{"compound": "Co_4 on clean Si(100)-p(2×2) with buckled dimers", "system": "without surface reaction", "method": "PBEsol", "remark": "the same calculation in r2SCAN+rVV10 missed its lab check; an atom lies within the surface; may include a change of the surface itself; rests on an intact structure that is metastable against reacting with the surface; its magnetic state differs between methods; the flat form isn't level", "energy of the heaped or upright form less the flat-lying form [eV]": 1.80}
{"compound": "Al(CH₃)₃F* -> Al(CH₃)₃* + F* on γ-TiAl(110) with Al termination", "method": "rev-vdW-DF2", "remark": "this method missed its lab check; the surface itself rearranges; DFT didn't follow the whole path; further bonds break past the saddle", "E_a from the adsorbed reactant [eV]": 0.70}
{"compound": "isolated W adatom on one pseudomorphic W layer grown on Mo(110)", "method": "r2SCAN+rVV10", "remark": "not checked against measurements; the added element's arrangement is assumed", "minimum activation energy for surface diffusion by hopping [eV]": 0.931}
{"compound": "reaction MeCpH* → (MeCp)* + H* on Ir(211)", "system": "MeCpH: 1-methylcyclopentadiene", "method": "harmonic transition-state theory on r2SCAN+rVV10//rev-vdW-DF2", "remark": "the same calculation in rev-vdW-DF2 missed its lab check on barriers", "log10 of the forward rate coefficient in s⁻¹ at 200 °C": 6.8, "log10 of the forward rate coefficient in s⁻¹ at 300 °C": 7.9, "log10 of the forward rate coefficient in s⁻¹ at 400 °C": 8.7, "log₁₀(k_−1/s⁻¹), reverse step, per site with θ = 1 for each reacting adsorbate, T = 300 °C": 3.3, "reactive sticking coefficient at 300 °C (log10)": 0.0}